substitutionally Ce-doped Zn$_{2}$SnO$_{4}$ (P$_{4122}$) (6.25% of Zn sites, 1.5×10²¹ cm⁻³), neutral dopant in a periodic supercell, site coordinated by 4 O, undoped r2SCAN lattice parameters, site symmetry 2, without SOC; r2SCAN meta-GGA (remark: not checked against measurements); mean energy of the lowest majority-spin Ce f level in the conduction band (above the valence band edge): 3.08 eV; bottom of the lowest majority-spin Ce f level in the conduction band (above the valence band edge): 3.08 eV; top of the lowest majority-spin Ce f level in the conduction band (above the valence band edge): 3.09 eV; filling of the lowest majority-spin Ce f level in the conduction band: 100 %; share on Ce of the lowest majority-spin Ce f level in the conduction band: 98 %